fluorinated monoclinic HfO2(-111), with 18.3 F per nm², C atom (bonded to 2 O and C) of intact adsorbed CF3COOH, coverage 0.76 per nm² by PBEsol ΔSCF on r2SCAN+rVV10 geometries (remark: not checked against measurements; the surface is metastable, as it has a lower form; a bond of the surface opens; less sure, as electrons probably drifted into a level that the hole pulls down) => chemical shift ΔE_b of the carbon 1s binding energy relative to carbon bonded to 2 oxygen atoms and to carbon in CF3COOH vapour 0.19 eV
MoSi2 (space group I4/mmm), Nb_Mo defect, Δμ_i ≤ 0 and vacancy E_f ≥ 0 as the only bounds on the rich limits, no limits from other compounds by DFT-r2SCAN (remark: not checked against measurements; may not be converged with the cell's size) => solution energy of Nb under Mo-rich conditions, relative to bulk Nb 0.17 eV, solution energy of Nb under Si-rich conditions, relative to bulk Nb -1.24 eV
single-layer WSe2, one impact of a neutral 15 eV Ar atom, 0° (normal) incidence, 0.51 Å from Se at the surface top and 1.48 Å from W 1.7 Å below the top, 0 K, depth below the topmost host atom, negative for positions above it by r2SCAN molecular dynamics (remark: one trajectory, not a mean) => instantaneous penetration depth of the projectile at 1.3 fs -3.84 Å, instantaneous penetration depth of the projectile at 8.9 fs -3.19 Å, instantaneous penetration depth of the projectile at 16.6 fs -2.54 Å, instantaneous penetration depth of the projectile at 24.9 fs -1.90 Å, instantaneous penetration depth of the projectile at 31.3 fs -1.55 Å, instantaneous penetration depth of the projectile at 40.8 fs -1.42 Å
a-In–Ga–Zn–O with cation ratio In:Ga:Zn = 2:1:2, Zn atom (bonded to 4 O; to 5 O without the defect; 3.47 Å from the defect) at interstitial H (charge -1; as H on metal; nearest metals Ga at 1.6 Å, Ga at 1.9 Å, Zn at 3.1 Å, In at 3.1 Å and Ga at 3.4 Å) by DFT-r2SCAN (remark: such values missed their lab check; a learned potential made the glass; usually not the lowest form at this charge; includes a lasting rearrangement of the glass) => ⁶⁷Zn quadrupolar coupling constant C_Q 23.6 MHz, asymmetry parameter η of the electric field gradient tensor 0.67
single W adatom on the Cu(111) surface whose outermost layer is one-quarter Cr by RPBE (remark: not checked against measurements; functionals disagree on its spin; the added element's arrangement is assumed) => E_a for hopping along the fast-diffusion direction 0.803 eV, exchange-mechanism migration barrier of the adatom at the surface 1.156 eV
alpha-quartz SiO2 (space group P3221), Hf_Si-Li_i complex, charge 0, spin 1/2, about C2 symmetry, nucleus: O with 2 Si at 1.62 to 1.63 Å, 3.49 Å from the atom with the most spin, mean of 2 alike by DFT-HSE06 (remark: this charge is never the stable one) => ¹⁷O A-tensor eigenvalue of smallest magnitude -5.21 MHz, intermediate-magnitude principal value of the ¹⁷O hyperfine tensor -5.31 MHz, largest-magnitude principal value of the ¹⁷O hyperfine tensor -7.48 MHz, core correction A_1c to the ¹⁷O Fermi-contact hyperfine coupling 0.35 MHz
a-In–Ga–Zn–O with cation ratio In:Ga:Zn = 3:1:1, Zn atom (bonded to 3 O; to 4 O without the defect; 1.79 Å from the defect) at an O vacancy (charge 0; the missing O was bonded to 2 In and 2 Zn; nearest metals Zn at 1.6 Å, Zn at 1.8 Å, In at 1.8 Å, In at 2.5 Å and Zn at 3.7 Å) by DFT-r2SCAN (remark: such values missed their lab check; a learned potential made the glass) => ⁶⁷Zn quadrupolar coupling constant C_Q 19.4 MHz, asymmetry parameter η of the electric field gradient tensor 0.14
the reaction AlH(acac)* → Al(acac)* + H* on Al-terminated Ni2Al3(10-11), acac: acetylacetonate by rev-vdW-DF2 (remark: this method missed its lab check; an earlier saddle may be higher) => energy barrier for the surface reaction from the adsorbed initial state 0.59 eV